Computed values

When Mg₂ScNi₃ in P4/mmm is calculated with MACE-MPA-0 (machine-learned potential), the frequency of the lowest Γ-point optical mode (negative values denote imaginary frequencies) is 105.3 cm^-1. When Ag₄CaSb₂ in R-3m is calculated with DFT (PBEsol), the frequency of the lowest Γ-point optical mode (negative values denote imaginary frequencies) is 49.37 cm^-1. When Sn₅Si₂C in P3m1 (P = 8 GPa) is calculated with DFT (PBEsol), the frequency of the lowest Γ-point optical mode (negative values denote imaginary frequencies) is 12.12 cm^-1. When BaRhSi₂ in R-3m is calculated with PET-OMAD-S (machine-learned potential), the frequency of the lowest Γ-point optical mode (negative values denote imaginary frequencies) is 102.3 cm^-1. When B₅N₂P₂As in I-4m2 is calculated with PET-OMat-S (machine-learned potential), the frequency of the lowest Γ-point optical mode (negative values denote imaginary frequencies) is 164.1 cm^-1. We ran Stillinger-Weber (force field) on Hg₃Zn₂Te₅ in I-4m2 (-1.2% uniaxial deformation along [001]) and found that its frequency of the lowest Γ-point optical mode (negative values denote imaginary frequencies) is 29.01 cm^-1. We ran DFT (PBEsol) on TiMo₂Pt in P4₂/mmc and found that its frequency of the lowest Γ-point optical mode (negative values denote imaginary frequencies) is 55.73 cm^-1. We ran r2SCAN meta-GGA on Cu2HgSnS4 in I-42m (+2% uniaxial strain along [110]) and found that its frequency of the lowest Γ-point optical mode (negative values denote imaginary frequencies) is 43.21 cm^-1. When LaNiBi in F-43m (shear strain of +3.6% between the [001] and [110] directions) is calculated with HSE06 hybrid DFT, the frequency of the lowest Γ-point optical mode (negative values denote imaginary frequencies) is 104.7 cm^-1. When Rb₂NaP in P6₃/mmc (biaxially strained by -1.5% in the (0001) plane) is calculated with PET-OMAD-S (machine-learned potential), the frequency of the lowest Γ-point optical mode (negative values denote imaginary frequencies) is 46.65 cm^-1. When Ge₃Si₇ in R3m (+1.5% biaxial (0001) strain at constant perpendicular cell length) is calculated with MACE-MPA-0 (machine-learned potential), the frequency of the lowest Γ-point optical mode (negative values denote imaginary frequencies) is 61.75 cm^-1. We ran r2SCAN+D3(BJ) on rhombohedral KNbO3 in R3m (+2% biaxial strain in the (11-20) plane, other dimensions held) and found that its frequency of the lowest Γ-point optical mode (negative values denote imaginary frequencies) is 168.4 cm^-1, its direction-averaged optical dielectric constant is 4.666 and its direction-averaged n(0) is 2.160. In the lab, unstrained KNbO3 (Amm2) shows an electronic permittivity of 4.69 and a refractive index of 2.3.